Computed values

- surface reaction BBB_ads → B2_ads + B_ads on single-crystal Ru(10-15): harmonic transition-state theory on RPBE//rev-vdW-DF2 log10 k_f(200 °C) in s⁻¹ 4.3, log10 k_f(300 °C) in s⁻¹ 5.8, log10 k_f(400 °C) in s⁻¹ 6.8, 300 °C reverse rate constant per site at unit coverages, log10(k/s⁻¹) 8.9
- the reaction MoHCp2* → MoH(Cp)* + (Cp)* on Mo(321): harmonic transition-state theory on r²SCAN+rVV10//rev-vdW-DF2 (remark: the same calculation in rev-vdW-DF2 missed its lab check on barriers) log10 k_f(200 °C) in s⁻¹ 10.6, log10 k_f(300 °C) in s⁻¹ 11.0, log10 k_f(400 °C) in s⁻¹ 11.3, 300 °C reverse rate constant per site at unit coverages, log10(k/s⁻¹) 4.4
- decomposition of adsorbed SiH2N(C(CH3)(NCH3))(CH3) to adsorbed N,N'-dimethylacetamidinate and adsorbed SiH2 over Ir(111), Me-amd: N,N'-dimethylacetamidinate: harmonic transition-state theory on RPBE//rev-vdW-DF2 log10 k_f(200 °C) in s⁻¹ 4.7, log10 k_f(300 °C) in s⁻¹ 6.2, log10 k_f(400 °C) in s⁻¹ 7.3, 300 °C reverse rate constant per site at unit coverages, log10(k/s⁻¹) -1.8
- the reaction CCHCH2CCCH2CHC* + O* → CCHCH2CCCHCHC* + OH* on Rh(211): harmonic transition-state theory on RPBE//rev-vdW-DF2 base-10 logarithm of the per-site forward rate constant in s⁻¹ at 200 °C and unit coverages 3.0, base-10 logarithm of the per-site forward rate constant in s⁻¹ at 300 °C and unit coverages 4.8, base-10 logarithm of the per-site forward rate constant in s⁻¹ at 400 °C and unit coverages 6.0, 300 °C reverse rate constant per site at unit coverages, log10(k/s⁻¹) -1.1